First-principles data

orthorhombic AlHI (Immm, orthorhombic) was studied in r2SCAN (remark: doubtful: it relaxed to a cell whose proportions differ from the given one's by over 8%), where its static dielectric constant equals 41. Within r2SCAN, Ba2La2O2Se2S (C2/m) is found to have a static dielectric constant of 15. cubic InIrMgZr (F-43m, cubic) was studied in LDA, where its static dielectric constant equals 36. Sr3GeO5 (P-43m) was studied in PBEsol, where its static dielectric constant equals 11. Within PBEsol, CsBiTe2 (R3m) (remark: doubtful) is found to have a static dielectric constant of 27. Within PBEsol, monoclinic F6InSb (C2/m, monoclinic) (applied [100]–[010] shear of +2.25%) is found to have a static dielectric constant of 9. Within PBEsol, tetragonal CsGa2O4Rb (I-4, tetragonal) is found to have a static dielectric constant of 11. triclinic BiGeMg2P3Si (P1, triclinic) was studied in r2SCAN (remark: doubtful), where its static dielectric constant equals 13. Within LDA, rhombohedral ordered Na0.5K0.5H (R3m, rhombohedral) is found to have a static dielectric constant of 10. Within r2SCAN, rhombohedral InLaTe2 (R3m, rhombohedral) (-1% [11-20] uniaxial strain) is found to have a static dielectric constant of 29. triclinic Ba3Hf2S7SeSr (P1, triclinic) was studied in PBEsol, where its static dielectric constant equals 10. Within r²SCAN+D3(BJ)-ATM, orthorhombic Al2GaN4Y (Pmm2, orthorhombic) (+1.2% [010] uniaxial strain) is found to have a static dielectric constant of 11. tetragonal BiBrSr4Te2 (I4/mmm, tetragonal) was studied in r²SCAN+D4, where its static dielectric constant equals 12. Within PBEsol, tetragonal CdH5Rb3 (I4/mcm, tetragonal) ((001)-plane biaxial strain: +2.4%) is found to have a static dielectric constant of 10. Within r2SCAN, Sr2AuBiO6 (C2/m) (+1.6% biaxial strain in the (010) plane, other dimensions held) is found to have a static dielectric constant of 17. Within r2SCAN, monoclinic Al3GaS4Te2 (Cm, monoclinic) is found to have a static dielectric constant of 8.